Simulation summary

According to PBE0@PBE, a neutral Bi-on-Te antisite (next to 4 Bi and 2 Sb) in a sheet of BiSbSe2Te (20-atom cell) has an ionization potential of 6.0 eV.
According to LAK, a neutral O vacancy (V_O) (site 3 of 5) in coesite (SiO2) (space group C2/c, No. 15) (O-rich environment, 24 atoms per supercell) (remark: doubtful: it includes the strain energy of another functional's geometry) has a formation enthalpy of 6.5 eV.
According to DFT (LDA), HfFeGe (space group P-62m, No. 189) (remark: doubtful) has a magnetic moment of 0.1 μB/atom.
According to DFT (PBE), a substitutional Sr impurity at the Na site (Sr_Na) in NaBaPdH3 (space group P63/mmc, No. 194) (1 out of 6) has a substitutional energy of 0.0 eV.
At the PBE0@PBE level, a sheet of PbF4 (space group I4/mmm) (1 layer) (remark: doubtful: the k-points may have missed a band edge, or a crossing of bands) shows a calculated band gap of 5.6 eV.
At the PET-OMat-S (machine-learned potential) level, a LaIrGe3(100) slab (space group I4mm, No. 107) (d_slab = 4.5 Å) shows an E_surf of 0.9 J m-2.
According to DFT (PBE), a substitutional As impurity at the N site (As_N) (site 4 of 6) in In3GaAl2N6 (space group P3m1, No. 156) (1 out of 18) has a calculated electronic gap between occupied and empty levels of 0.000 eV.
According to MACE-MPA-0 (machine-learned potential), PbBiFeTiO6 (space group Imm2, No. 44) has a cell volume per atom of 14 A^3/atom.